Within r²SCAN+rVV10, Au1 La2 Se1 (Cmcm) is found to have an ε_2 at 3 eV excluding the intraband (Drude) term of 4.3 and an ε_2 at 5 eV excluding the intraband (Drude) term of 7.8.

Ni1 Th1 (Pnma) was studied in r2SCAN meta-GGA, where its ε_2 at 0.5 eV excluding the intraband (Drude) term equals 112, its ε_2 at 0.75 eV excluding the intraband (Drude) term equals 79, its ε_2 at 1 eV excluding the intraband (Drude) term equals 61, its ε_2 at 1.25 eV excluding the intraband (Drude) term equals 45, its ε_2 at 1.5 eV excluding the intraband (Drude) term equals 34 and its ε_2 at 2 eV excluding the intraband (Drude) term equals 23.

La2Ni3InGe4 (P-4m2) was studied in r2SCAN meta-GGA, where its ε_2 at 3 eV excluding the intraband (Drude) term equals 14 and its ε_2 at 5 eV excluding the intraband (Drude) term equals 11.

Hf1 In2 Zr1 (Cmmm) was studied in r2SCAN meta-GGA, where its ε_2 at 0.5 eV excluding the intraband (Drude) term equals 24, its ε_2 at 0.75 eV excluding the intraband (Drude) term equals 17, its ε_2 at 1 eV excluding the intraband (Drude) term equals 12, its ε_2 at 1.25 eV excluding the intraband (Drude) term equals 16, its ε_2 at 1.5 eV excluding the intraband (Drude) term equals 19 and its ε_2 at 2 eV excluding the intraband (Drude) term equals 17.

Co1 Ni8 (I4/mmm) was studied in r2SCAN meta-GGA, where its ε_2 at 0.5 eV excluding the intraband (Drude) term equals 84, its ε_2 at 0.75 eV excluding the intraband (Drude) term equals 46, its ε_2 at 1 eV excluding the intraband (Drude) term equals 30, its ε_2 at 1.25 eV excluding the intraband (Drude) term equals 31, its ε_2 at 1.5 eV excluding the intraband (Drude) term equals 27 and its ε_2 at 2 eV excluding the intraband (Drude) term equals 22.

Within r2SCAN meta-GGA, ScNbZn17 (R3m) is found to have an ε_2 at 0.5 eV excluding the intraband (Drude) term of 73, an ε_2 at 0.75 eV excluding the intraband (Drude) term of 60, an ε_2 at 1 eV excluding the intraband (Drude) term of 35, an ε_2 at 1.25 eV excluding the intraband (Drude) term of 29, an ε_2 at 1.5 eV excluding the intraband (Drude) term of 29 and an ε_2 at 2 eV excluding the intraband (Drude) term of 28.

Al1 Ni1 Zn2 (P63/mmc) was studied in r2SCAN meta-GGA, where its ε_2 at 0.5 eV excluding the intraband (Drude) term equals 19, its ε_2 at 0.75 eV excluding the intraband (Drude) term equals 19, its ε_2 at 1 eV excluding the intraband (Drude) term equals 11, its ε_2 at 1.25 eV excluding the intraband (Drude) term equals 17, its ε_2 at 1.5 eV excluding the intraband (Drude) term equals 11 and its ε_2 at 2 eV excluding the intraband (Drude) term equals 14.

TiFe6Ge6 (P6/mmm) was studied in r2SCAN meta-GGA, where its ε_2 at 3 eV excluding the intraband (Drude) term equals 18 and its ε_2 at 5 eV excluding the intraband (Drude) term equals 13.

Within r2SCAN meta-GGA, Ge4 Ni1 Pd3 Y2 (P-4m2) is found to have an ε_2 at 3 eV excluding the intraband (Drude) term of 8.8 and an ε_2 at 5 eV excluding the intraband (Drude) term of 7.8.

NiCu2Au2 (C2/m) was studied in r2SCAN meta-GGA, where its ε_2 at 3 eV excluding the intraband (Drude) term equals 9.4 and its ε_2 at 5 eV excluding the intraband (Drude) term equals 5.1.

Cu4 Sc1 Si4 Zr2 (Immm) was studied in r2SCAN meta-GGA, where its ε_2 at 3 eV excluding the intraband (Drude) term equals 18 and its ε_2 at 5 eV excluding the intraband (Drude) term equals 10.

Within r2SCAN meta-GGA, Au3 Mg4 Pt1 (P4/mmm) is found to have an ε_2 at 0.5 eV excluding the intraband (Drude) term of 97, an ε_2 at 0.75 eV excluding the intraband (Drude) term of 45, an ε_2 at 1 eV excluding the intraband (Drude) term of 36, an ε_2 at 1.25 eV excluding the intraband (Drude) term of 28, an ε_2 at 1.5 eV excluding the intraband (Drude) term of 24 and an ε_2 at 2 eV excluding the intraband (Drude) term of 12.

CsCl-type IrGa (Pm-3m) was studied in r2SCAN meta-GGA, where its ε_2 at 0.5 eV excluding the intraband (Drude) term equals 20, its ε_2 at 0.75 eV excluding the intraband (Drude) term equals 26, its ε_2 at 1 eV excluding the intraband (Drude) term equals 25, its ε_2 at 1.25 eV excluding the intraband (Drude) term equals 24, its ε_2 at 1.5 eV excluding the intraband (Drude) term equals 21 and its ε_2 at 2 eV excluding the intraband (Drude) term equals 16.

Within r2SCAN meta-GGA, Ge2 Li2 Rh1 (R-3m) is found to have an ε_2 at 3 eV excluding the intraband (Drude) term of 10 and an ε_2 at 5 eV excluding the intraband (Drude) term of 10.

S1 Se2 Sn3 (P-3m1) was studied in r²SCAN+rVV10, where its ε_2 at 0.5 eV excluding the intraband (Drude) term equals 20, its ε_2 at 0.75 eV excluding the intraband (Drude) term equals 17, its ε_2 at 1 eV excluding the intraband (Drude) term equals 19, its ε_2 at 1.25 eV excluding the intraband (Drude) term equals 23, its ε_2 at 1.5 eV excluding the intraband (Drude) term equals 26 and its ε_2 at 2 eV excluding the intraband (Drude) term equals 38.

Within r²SCAN+rVV10, As1 Pt2 Te1 (R3m) is found to have an ε_2 at 3 eV excluding the intraband (Drude) term of 11 and an ε_2 at 5 eV excluding the intraband (Drude) term of 6.2.

Within r2SCAN meta-GGA, Y3In3Al2 (Cmcm) is found to have an ε_2 at 0.5 eV excluding the intraband (Drude) term of 63, an ε_2 at 0.75 eV excluding the intraband (Drude) term of 41, an ε_2 at 1 eV excluding the intraband (Drude) term of 31, an ε_2 at 1.25 eV excluding the intraband (Drude) term of 25, an ε_2 at 1.5 eV excluding the intraband (Drude) term of 21 and an ε_2 at 2 eV excluding the intraband (Drude) term of 20.

Tb4MgIr (F-43m) was studied in r2SCAN meta-GGA, where its ε_2 at 0.5 eV excluding the intraband (Drude) term equals 86, its ε_2 at 0.75 eV excluding the intraband (Drude) term equals 52, its ε_2 at 1 eV excluding the intraband (Drude) term equals 40, its ε_2 at 1.25 eV excluding the intraband (Drude) term equals 30, its ε_2 at 1.5 eV excluding the intraband (Drude) term equals 18 and its ε_2 at 2 eV excluding the intraband (Drude) term equals 20.

Within r2SCAN meta-GGA, Au5 Mg1 Zn1 (P4/mmm) is found to have an ε_2 at 3 eV excluding the intraband (Drude) term of 6.7 and an ε_2 at 5 eV excluding the intraband (Drude) term of 4.1.

Within r2SCAN meta-GGA, Ga1 Pt1 Zr6 (Pm-3) is found to have an ε_2 at 0.5 eV excluding the intraband (Drude) term of 76, an ε_2 at 0.75 eV excluding the intraband (Drude) term of 59, an ε_2 at 1 eV excluding the intraband (Drude) term of 48, an ε_2 at 1.25 eV excluding the intraband (Drude) term of 42, an ε_2 at 1.5 eV excluding the intraband (Drude) term of 41 and an ε_2 at 2 eV excluding the intraband (Drude) term of 31.

Ag2 Al1 Pd2 Sr1 (Cmmm) was studied in r2SCAN meta-GGA, where its ε_2 at 3 eV excluding the intraband (Drude) term equals 6.8 and its ε_2 at 5 eV excluding the intraband (Drude) term equals 3.6.

CoNi2Pt (I4/mmm) was studied in r2SCAN meta-GGA, where its ε_2 at 0.5 eV excluding the intraband (Drude) term equals 67, its ε_2 at 0.75 eV excluding the intraband (Drude) term equals 48, its ε_2 at 1 eV excluding the intraband (Drude) term equals 34, its ε_2 at 1.25 eV excluding the intraband (Drude) term equals 34, its ε_2 at 1.5 eV excluding the intraband (Drude) term equals 32 and its ε_2 at 2 eV excluding the intraband (Drude) term equals 29.

Within r2SCAN meta-GGA, B2 Pt3 Rh3 (Cmcm) is found to have an ε_2 at 0.5 eV excluding the intraband (Drude) term of 82, an ε_2 at 0.75 eV excluding the intraband (Drude) term of 67, an ε_2 at 1 eV excluding the intraband (Drude) term of 59, an ε_2 at 1.25 eV excluding the intraband (Drude) term of 54, an ε_2 at 1.5 eV excluding the intraband (Drude) term of 39 and an ε_2 at 2 eV excluding the intraband (Drude) term of 22.

Within r²SCAN+rVV10, RaLaBr4 (C2/c) is found to have an ε_2 at 0.5 eV excluding the intraband (Drude) term of 0.37, an ε_2 at 0.75 eV excluding the intraband (Drude) term of 0.35, an ε_2 at 1 eV excluding the intraband (Drude) term of 0.33, an ε_2 at 1.25 eV excluding the intraband (Drude) term of 0.43, an ε_2 at 1.5 eV excluding the intraband (Drude) term of 1.4 and an ε_2 at 2 eV excluding the intraband (Drude) term of 1.9.

Within r2SCAN meta-GGA, Ti3Fe2Sn3 (P-62m) is found to have an ε_2 at 0.5 eV excluding the intraband (Drude) term of 60, an ε_2 at 0.75 eV excluding the intraband (Drude) term of 66, an ε_2 at 1 eV excluding the intraband (Drude) term of 47, an ε_2 at 1.25 eV excluding the intraband (Drude) term of 39, an ε_2 at 1.5 eV excluding the intraband (Drude) term of 32 and an ε_2 at 2 eV excluding the intraband (Drude) term of 20.

Within r2SCAN meta-GGA, Pt3Bi4 (C2/m) is found to have an ε_2 at 3 eV excluding the intraband (Drude) term of 12 and an ε_2 at 5 eV excluding the intraband (Drude) term of 6.6.

Sc2RuPtGa4 (Amm2) was studied in r2SCAN meta-GGA, where its ε_2 at 0.5 eV excluding the intraband (Drude) term equals 89, its ε_2 at 0.75 eV excluding the intraband (Drude) term equals 37, its ε_2 at 1 eV excluding the intraband (Drude) term equals 28, its ε_2 at 1.25 eV excluding the intraband (Drude) term equals 23, its ε_2 at 1.5 eV excluding the intraband (Drude) term equals 20 and its ε_2 at 2 eV excluding the intraband (Drude) term equals 16.

Within r2SCAN meta-GGA, cubic Laves phase NpOs2 is found to have an ε_2 at 0.5 eV excluding the intraband (Drude) term of 104, an ε_2 at 0.75 eV excluding the intraband (Drude) term of 78, an ε_2 at 1 eV excluding the intraband (Drude) term of 60, an ε_2 at 1.25 eV excluding the intraband (Drude) term of 53, an ε_2 at 1.5 eV excluding the intraband (Drude) term of 65 and an ε_2 at 2 eV excluding the intraband (Drude) term of 34.

LaZrCo (P4/nmm) was studied in r2SCAN meta-GGA, where its ε_2 at 3 eV excluding the intraband (Drude) term equals 19 and its ε_2 at 5 eV excluding the intraband (Drude) term equals 8.1.

In1 Lu1 Sc1 (P63/mmc) was studied in r2SCAN meta-GGA, where its ε_2 at 3 eV excluding the intraband (Drude) term equals 11 and its ε_2 at 5 eV excluding the intraband (Drude) term equals 8.3.

Within r2SCAN meta-GGA, C1 Sb1 Zr3 (Cmcm) is found to have an ε_2 at 0.5 eV excluding the intraband (Drude) term of 43, an ε_2 at 0.75 eV excluding the intraband (Drude) term of 28, an ε_2 at 1 eV excluding the intraband (Drude) term of 27, an ε_2 at 1.25 eV excluding the intraband (Drude) term of 25, an ε_2 at 1.5 eV excluding the intraband (Drude) term of 25 and an ε_2 at 2 eV excluding the intraband (Drude) term of 15.

Within r2SCAN meta-GGA, Pt1 Sc2 Zn1 (P4/mmm) is found to have an ε_2 at 3 eV excluding the intraband (Drude) term of 8.0 and an ε_2 at 5 eV excluding the intraband (Drude) term of 12.